Simulation summary

Within DFT (PBEsol), MgCdS2 [R3m] (+0.5% uniaxial strain along [0001]) is found to have a frequency of the lowest Γ-point optical mode (negative values denote imaginary frequencies) of 58.99 cm^-1, a mean κ_lat (T = 300 K) of 12.04 W m-1 K-1, a κL (⊥ c, 300 K) of 13.49 W m-1 K-1, a lattice thermal conductivity in the c direction at 300 K of 9.132 W m-1 K-1 and a lattice thermal conductivity (κxx + κyy + κzz)/3 at 300 K with one isotope per element of 12.47 W m-1 K-1.

Within PET-MAD-S 1.6 (machine-learned potential), Sr2PdAuN [P4/mmm] is found to have a frequency of the lowest Γ-point optical mode (negative values denote imaginary frequencies) of -71.80 cm^-1.